DFT results

[hybrid DFT (HSE06)] La2MgGeO6 (R-3), N on O's site: triple donor level (3+/2+) above E_v = 1.45 eV, triple donor level (3+/2+) below E_c = 4.55 eV, acceptor level (0/-) above E_v = 1.99 eV, acceptor level (0/-) below E_c = 4.00 eV
[r2SCAN with HSE06 band edges] α-alumina, Cr on the Al site (remark: further charges may be stable): double acceptor level (-/2-) above E_v = 7.86 eV, double acceptor level (-/2-) below E_c = 0.24 eV
[r2SCAN with HSE06 band edges] Cu₂ZnSiTeS₃ (Cm), Mg on the Cu site (remark: further charges may be stable): transition level (+/-) above E_v = 1.70 eV, transition level (+/-) below E_c = 0.14 eV
[DD-RSH-CAM] Hg₂GeO₄ (Fddd), Li on the Hg site (remark: further charges may be stable): transition level (+/-) above E_v = 1.34 eV, transition level (+/-) below E_c = 1.84 eV
[hybrid DFT (HSE06)] sulvanite-type Cu3TaS4 (P-43m), Mg on Cu's site (remark: further charges may be stable): donor level (+/0) above E_v = 2.22 eV, donor level (+/0) below E_c = 0.70 eV
[hybrid DFT (HSE06)] Dy2O3 (Ia-3), Mg on Dy's site, site 8a at 0 0 0 (remark: further charges may be stable; 4f levels left out): double donor level (2+/+) above E_v = 0.49 eV, double donor level (2+/+) below E_c = 5.00 eV, transition level (+/-) above E_v = 0.94 eV, transition level (+/-) below E_c = 4.55 eV
[DD-RSH-CAM] Sr₄Se₃S (P4/mmm), S interstitial: double donor level (2+/+) above E_v = 0.24 eV, double donor level (2+/+) below E_c = 3.56 eV, donor level (+/0) above E_v = 0.46 eV, donor level (+/0) below E_c = 3.33 eV, transition level (0/2-) above E_v = 3.44 eV, transition level (0/2-) below E_c = 0.36 eV
[r2SCAN+rVV10 with HSE06 band edges] La3CuSiSe7 (P63), interstitial H (remark: further charges may be stable): transition level (+/-) above E_v = 1.02 eV, transition level (+/-) below E_c = 1.26 eV
[r2SCAN with HSE06 band edges] Sr4Zr3TiO12 (P-1), Zr vacancy, site 1b at 0 0 0.5 (remark: further charges may be stable): transition level (0/4-) above E_v = 1.36 eV, transition level (0/4-) below E_c = 2.88 eV
[r2SCAN with HSE06 band edges] rhombohedral aluminum fluoride, Al interstitial (remark: further charges may be stable): triple donor level (3+/2+) above E_v = 6.22 eV, triple donor level (3+/2+) below E_c = 4.29 eV, double donor level (2+/+) above E_v = 6.33 eV, double donor level (2+/+) below E_c = 4.19 eV, transition level (+/-) above E_v = 9.44 eV, transition level (+/-) below E_c = 1.08 eV
[r2SCAN with HSE06 band edges] potassium magnesium hydride (K₂MgH₄) (I4/mmm), Sr on the K site: donor level (+/0) above E_v = 4.39 eV, donor level (+/0) below E_c = 0.12 eV
[hybrid DFT (HSE06)] Y2Te3 (R-3m), I on Te's site, site 6c at 0 0 0.22 (remark: further charges may be stable): donor level (+/0) above E_v = 1.47 eV, donor level (+/0) below E_c = 0.04 eV